{"formula": "Ag6TeO8", "sg": "R-3, #148", "case": "neutral silver vacancy (V_Ag), vs. pure elements, 30 atoms/cell", "xc": "PBEsol", "formation energy [eV]": 0.03}
{"formula": "TiCu2Al intermetallic", "sg": "P2/m, #10", "case": "neutral titanium on the aluminum site (Ti_Al), vs. pure elements, 36 atoms/cell", "xc": "r2SCAN", "formation energy [eV]": 0.29}
{"formula": "NbWS2Te2", "case": "neutral sulfur on the tellurium site (S_Te) (next to 2 Nb and 1 W) in a sheet, vs. pure elements, 36 atoms/cell", "xc": "r2SCAN", "formation energy [eV]": -1.15}
{"formula": "TiNbMo6 intermetallic", "sg": "P4/mmm, #123", "case": "neutral titanium on the niobium site (Ti_Nb), vs. pure elements, 32 atoms/cell", "xc": "HSE06", "remark": "doubtful: it includes the strain energy of another functional's geometry", "formation energy [eV]": 0.15}
{"formula": "CdZnS2", "sg": "Pmm2", "case": "neutral Zn vacancy (site 1 of 2), 24-atom cell, from the pure elements", "xc": "LDA", "remark": "doubtful: it includes the strain energy of another functional's geometry", "formation energy [eV]": 4.19}
{"formula": "HfPtNiZn intermetallic", "sg": "I-4m2, #119", "case": "neutral nickel on the platinum site (Ni_Pt), vs. pure elements, 32 atoms/cell", "xc": "r2SCAN", "formation energy [eV]": 1.36}
{"formula": "Ta2NbRu intermetallic", "sg": "Fm-3m, #225", "case": "neutral tantalum vacancy (V_Ta), vs. pure elements, 32 atoms/cell", "xc": "SevenNet-l3i5 (machine-learned potential)", "formation energy [eV]": 2.33}
{"formula": "ordered Cd0.5Hg0.25Zn0.25Se", "sg": "P-4m2, #115", "case": "neutral cadmium vacancy (V_Cd), vs. pure elements, 32 atoms/cell", "xc": "r2SCAN", "formation energy [eV]": 3.46}
{"formula": "indium aluminum antimonide In5Al2Sb7", "sg": "Imm2, #44", "case": "neutral antimony vacancy (V_Sb) (site 2 of 4), vs. pure elements, 28 atoms/cell", "xc": "HSE06", "remark": "doubtful: it includes the strain energy of another functional's geometry", "formation energy [eV]": 3.48}
{"formula": "Pt6PdSn intermetallic", "sg": "P4/mmm, #123", "case": "neutral platinum vacancy (V_Pt) (next to 4 Pd and 8 Pt), vs. pure elements, 32 atoms/cell", "xc": "rev-vdW-DF2", "remark": "doubtful: it includes the strain energy of another functional's geometry", "formation energy [eV]": 1.53}
{"formula": "Pb5ZnS5Te", "sg": "P1, #1", "case": "neutral hydrogen interstitial (H_i), vs. pure elements, 24 atoms/cell", "xc": "r2SCAN", "formation energy [eV]": 1.06}
{"formula": "calcium copper manganese antimonide Ca3Cu2Mn2Sb4", "sg": "P-3m1, #164", "case": "neutral interstitial antimony (Sb_i), vs. pure elements, 33 atoms/cell", "xc": "MACE-MPA-0 (machine-learned potential)", "formation energy [eV]": -0.47}
{"formula": "magnesium rhodium silicide MgRhSi2", "sg": "Cmcm, #63", "case": "neutral nitrogen interstitial (N_i), vs. pure elements, 32 atoms/cell", "xc": "r²SCAN+SOC", "remark": "doubtful: it includes the strain energy of another functional's geometry", "formation energy [eV]": -0.44}
{"formula": "hafnium zirconium silver nitride Hf2ZrAgN", "sg": "P4/mmm, #123", "case": "neutral boron interstitial (B_i), vs. pure elements, 30 atoms/cell", "xc": "PBEsol", "formation energy [eV]": -0.09}
{"formula": "strontium platinum nickel germanide Sr2Pt4NiGe3", "sg": "P-4m2, #115", "case": "neutral nickel on the platinum site (Ni_Pt) (site 3 of 3), vs. pure elements, 30 atoms/cell", "xc": "MACE-MPA-0 (machine-learned potential)", "formation energy [eV]": 0.73}
{"formula": "Ag3Zn4Al2 intermetallic", "sg": "C2/m, #12", "case": "neutral silver vacancy (V_Ag) (next to 2 Ag, 3 Al and 7 Zn), vs. pure elements, 36 atoms/cell", "xc": "PET-OMat-S (machine-learned potential)", "formation energy [eV]": 0.54}
{"formula": "Ag3Zn4Al4 intermetallic", "sg": "P-1, #2", "case": "neutral silver vacancy (V_Ag) (next to 2 Ag, 5 Al and 5 Zn), vs. pure elements, 33 atoms/cell", "xc": "BEEF-vdW", "remark": "doubtful: it includes the strain energy of another functional's geometry", "formation energy [eV]": 0.29}
{"formula": "GeSi7", "sg": "C2/m", "case": "neutral Si interstitial, 48-atom cell, Ge-rich", "xc": "HSE06", "remark": "doubtful: it includes the strain energy of another functional's geometry", "formation energy [eV]": 4.42}
{"formula": "lithium silver bismuth chloride Li2AgBiCl6", "sg": "R3, #146", "case": "neutral bismuth on the lithium site (Bi_Li) (site 2 of 2), vs. pure elements, 30 atoms/cell", "xc": "PBEsol", "formation energy [eV]": 3.62}
{"formula": "Ge4SiC", "sg": "I-4m2, #119", "case": "neutral interstitial silicon (Si_i), vs. pure elements, 30 atoms/cell", "xc": "HSE06", "remark": "doubtful: it includes the strain energy of another functional's geometry", "formation energy [eV]": -0.22}
{"formula": "hafnium zinc carbide Hf2ZnC", "sg": "R-3m, #166", "case": "neutral hafnium vacancy (V_Hf), vs. pure elements, 28 atoms/cell", "xc": "r2SCAN", "formation energy [eV]": 4.97}
{"formula": "scandium nitride Sc6N5", "sg": "C2/m, #12", "case": "neutral nitrogen vacancy (V_N) (site 1 of 3), supercell size: 33 atoms, chemical potential limit: Sc-rich", "xc": "HSE06", "remark": "doubtful: it includes the strain energy of another functional's geometry", "formation energy [eV]": 0.37}
{"formula": "ordered Sc0.25In0.375Ga0.375N", "sg": "Cm, #8", "case": "neutral nitrogen vacancy (V_N) (site 8 of 8), vs. pure elements, 32 atoms/cell", "xc": "HSE06", "remark": "doubtful: it includes the strain energy of another functional's geometry", "formation energy [eV]": 2.79}
{"formula": "Ti2MoAl5 intermetallic", "sg": "P4/mmm, #123", "case": "neutral molybdenum on the titanium site (Mo_Ti) (site 2 of 2), vs. pure elements, 32 atoms/cell", "xc": "rev-vdW-DF2", "remark": "doubtful: it includes the strain energy of another functional's geometry", "formation energy [eV]": 0.46}